Calculated properties

indium bismuth selenide InBiSe$_2$ in C2/c, monoclinic by WC (remark: doubtful: it includes the strain energy of another functional's geometry) => enthalpy of formation -0.3 eV per atom
CsPF4 in C2 by HSE (remark: doubtful) => hole eff. mass (directional harmonic avg.) 5.386 m₀
Sr$_2$Pt$_4$SnGeSi$_2$ in P$\bar{4}$m2, tetragonal, at 16 GPa by TASK => theoretical band-gap energy 0.0 eV
Cd3MgS3Se in P4/mmm by SOGGA => density of states N(E) averaged over approximately E$_F$ ± 0.2 eV 0.109 states/eV per atom
potassium aluminum telluride KAlTe$_2$ in I4/mcm, tetragonal by SevenNet-l3i5+D3(BJ) (machine-learned potential) => modulus of rigidity (Hill average) 13.11 GPa, Hill Young's modulus E$_H$ 32.94 GPa, ΔE relative to C2/c -23.54 meV atom⁻¹, ν$_{VRH}$ 0.256, polycrystalline longitudinal sound velocity 3.056 km s⁻¹, polycrystalline shear wave velocity 1.749 km s⁻¹
NbRuCo in P63/mmc by BEEF-vdW => density of states N(E) averaged over approximately E$_F$ ± 0.2 eV 0.777 states/eV per atom, modulus of rigidity (Hill average) 99.43 GPa, Hill Young's modulus E$_H$ 261.8 GPa, C11 411.0 GPa, C12 169.3 GPa, C13 141.6 GPa
LiTiRhGe in F-43m by DFT-LDA => total (electronic + ionic) dielectric constant 31
LiO$_2$Cl in Cmcm, orthorhombic by GGA-PBEsol => modulus of rigidity (Hill average) 13.91 GPa, Hill Young's modulus E$_H$ 35.64 GPa, ν$_{VRH}$ 0.281, polycrystalline longitudinal sound velocity 4.527 km s⁻¹, polycrystalline shear wave velocity 2.497 km s⁻¹
HfTa3Nb4 in Cmmm by GGA-PBEsol => density of states N(E) averaged over approximately E$_F$ ± 0.2 eV 1.551 states/eV per atom
Cu$_2$CdSiS$_2$Se$_2$ in C2, monoclinic, +2.25% shear strain between [100] and [010] by r2SCAN+D4+SOC => CBM effective mass 0.16 m₀
Pd-Co compound Pd$_4$Co$_5$ in I4/mmm, tetragonal, spins ferromagnetic by DFT-LDA (remark: doubtful: it includes the strain energy of another functional's geometry) => enthalpy of formation 0.1 eV per atom
Mn-Pd-Pt compound MnPd$_2$Pt$_9$ in P4/mmm, tetragonal by HSE03 (remark: doubtful) => magnetic moment 0.8 μ_B/atom
Zr8FeCoZn2 in I4/mmm by mBEEF => density of states N(E) averaged over approximately E$_F$ ± 0.4 eV 0.718 states/eV per atom, degree of spin polarisation around E$_F$ -10.31 %, largest on-site spin moment 1.436 Bohr magnetons
Ti4AuIn3 in P4/mmm by HISS+SOC => density of states N(E) averaged over approximately E$_F$ ± 0.2 eV 0.597 states/eV per atom
Ti-W-Mo-Co compound TiWMoCo in Imm2, orthorhombic, on the lattice of TiNbMoCo by r²SCAN => average nearest-neighbor distance ⟨d$_{NN}$⟩ 2.666 Å, ⟨d$_{NN}$⟩ (W site, 14-fold coordination) 2.871 Å
GaBSi$_4$Sb$_2$ in I$\bar{4}$, tetragonal by PET-MAD-S 1.6 (machine-learned potential) => lowest Γ-point phonon frequency excluding acoustic modes (imaginary reported as negative) 106.6 1/cm